crystal  symmetry  case  functional  result
tetragonal RhAl$_{3}$  P4/mmm  -  DFT (PBE)  lowest optical phonon at the zone centre (negative if imaginary) 93.68 cm⁻¹
trigonal ZrSi$_{5}$C$_{6}$  P3m1  -  DFT (PBE)  lowest optical phonon at the zone centre (negative if imaginary) 18.81 cm⁻¹
trigonal ordered Ge$_{0.5}$Si$_{0.5}$C  P3m1  -  GFN1-xTB (tight binding)  lowest optical phonon at the zone centre (negative if imaginary) 181.2 cm⁻¹
cubic ordered Sn$_{0.75}$Si$_{0.25}$C  P$\bar{4}$3m  (001) plane strained biaxially by -1.2%  DFT (PBE)  lowest optical phonon at the zone centre (negative if imaginary) 138.1 cm⁻¹; mean electronic relative permittivity 9.361; long-wavelength refractive index (mean over directions) 3.060